Calculated properties

Crystal & Symmetry & Case & Theory & Remark & Result \\
\hline
orthorhombic Al3 Ni5 & Cmmm, orthorhombic & stoichiometric, a < b & r2SCAN + transition-state theory with r2SCAN vibrations & this method missed its lab check on diffusion in compounds; a lower path may exist & activation energy for net-transport (non-tracer) diffusion of Ni along the c axis at 300 °C 3.03 eV; log₁₀(Dc / cm² s⁻¹) for net Ni transport at 100 °C (non-tracer) -42.1; log₁₀(Dc / cm² s⁻¹) for net Ni transport at 300 °C (non-tracer) -27.9; log₁₀(Dc / cm² s⁻¹) for net Ni transport at 400 °C (non-tracer) -23.9; frequency factor D0 for net transport of nickel along c, as distinct from tracer diffusion 0.06 cm²/s; activation volume for net-transport (non-tracer) diffusion of Ni along the c axis 0.87 atomic volumes \\
cubic Al1 Ni1 & Pm-3m, cubic & ideal stoichiometry & PBEsol + transition-state theory with r2SCAN vibrations & the same calculation in r2SCAN missed its lab check on diffusion in compounds; a lower path may exist & -d ln D/d(1/kBT) at 300 °C, D being the net-transport (not tracer) diffusivity of Ni 3.34 eV; log10 D_Ni (cm²/s) at 100 °C, net transport, not tracer -45.2; log10 D_Ni (cm²/s) at 300 °C, net transport, not tracer -29.4; log10 D_Ni (cm²/s) at 400 °C, net transport, not tracer -25.0 \\
orthorhombic Ni1 Si1 & Pnma, orthorhombic & ideal stoichiometry & RPBE + transition-state theory with r2SCAN vibrations & the same calculation in r2SCAN missed its lab check on diffusion in compounds; a lower path may exist & activation energy for net-transport (non-tracer) diffusion of Ni along the c axis at 300 °C 3.04 eV; log₁₀(Dc / cm² s⁻¹) for net Ni transport at 100 °C (non-tracer) -40.3; log₁₀(Dc / cm² s⁻¹) for net Ni transport at 300 °C (non-tracer) -26.0; log₁₀(Dc / cm² s⁻¹) for net Ni transport at 400 °C (non-tracer) -22.0 \\
cubic Ni1 Si2 & Fm-3m, cubic & off-stoichiometric, +0.2 at.% Si & r2SCAN + transition-state theory with r2SCAN vibrations & this method missed its lab check on diffusion in compounds; which defect holds an off-stoichiometry is unsure; leaves out a mechanism that could be faster & -d ln D/d(1/kBT) at 300 °C, D being the net-transport (not tracer) diffusivity of Ni 2.30 eV; log10 D_Ni (cm²/s) at 100 °C, net transport, not tracer -33.3; log10 D_Ni (cm²/s) at 300 °C, net transport, not tracer -22.4; log10 D_Ni (cm²/s) at 400 °C, net transport, not tracer -19.4; Arrhenius prefactor of the net-transport (non-tracer) diffusivity of Ni 0.006 cm²/s; activation volume for net-transport (non-tracer) diffusion of Ni 0.41 atomic volumes \\
trigonal Al3 Ni2 & P-3m1, trigonal & ideal stoichiometry & PBEsol + transition-state theory with r2SCAN vibrations & the same calculation in r2SCAN missed its lab check on diffusion in compounds; leaves out a mechanism that could be faster; a lower path may exist & in-plane (basal) diffusion activation energy Q of Ni at 300 °C (net atomic transport, not tracer) 3.02 eV; log10[D_Ni (cm² s⁻¹)] for net mass transport, not tracer diffusion, at 100 °C, ⊥ c -41.1; log10[D_Ni (cm² s⁻¹)] for net mass transport, not tracer diffusion, at 300 °C, ⊥ c -26.9; log10[D_Ni (cm² s⁻¹)] for net mass transport, not tracer diffusion, at 400 °C, ⊥ c -22.9 \\
orthorhombic Al3 Ni1 & Pnma, orthorhombic & off-stoichiometric, +0.2 at.% Al & RPBE + transition-state theory with r2SCAN vibrations & the same calculation in r2SCAN missed its lab check on diffusion in compounds; leaves out a mechanism that could be faster; a lower path may exist & activation energy for net-transport (non-tracer) diffusion of Ni along the c axis at 300 °C 2.37 eV; log₁₀(Dc / cm² s⁻¹) for net Ni transport at 100 °C (non-tracer) -34.2; log₁₀(Dc / cm² s⁻¹) for net Ni transport at 300 °C (non-tracer) -23.1; log₁₀(Dc / cm² s⁻¹) for net Ni transport at 400 °C (non-tracer) -20.0 \\
orthorhombic Ni2 Si1 & Pnma, orthorhombic & ideal stoichiometry & RPBE + transition-state theory with r2SCAN vibrations & the same calculation in r2SCAN missed its lab check on diffusion in compounds; a lower path may exist & Ea of the net-transport (non-tracer) diffusivity of Ni along a at 300 °C 1.98 eV; log10 D_Ni (cm²/s) at 100 °C, ∥ a, net transport, not tracer -28.5; log10 D_Ni (cm²/s) at 300 °C, ∥ a, net transport, not tracer -19.2; log10 D_Ni (cm²/s) at 400 °C, ∥ a, net transport, not tracer -16.6 \\
cubic Ni3 Si1 & Pm-3m, cubic & off-stoichiometric, +0.2 at.% Si & r2SCAN + transition-state theory with r2SCAN vibrations & this method missed its lab check on diffusion in compounds; uses lower magnetic states in which it wasn't relaxed & -d ln D/d(1/kBT) at 300 °C, D being the net-transport (not tracer) diffusivity of Ni 2.32 eV; log10 D_Ni (cm²/s) at 100 °C, net transport, not tracer -32.7; log10 D_Ni (cm²/s) at 300 °C, net transport, not tracer -21.8; log10 D_Ni (cm²/s) at 400 °C, net transport, not tracer -18.8; Arrhenius prefactor of the net-transport (non-tracer) diffusivity of Ni 0.04 cm²/s; activation volume for net-transport (non-tracer) diffusion of Ni 0.86 atomic volumes \\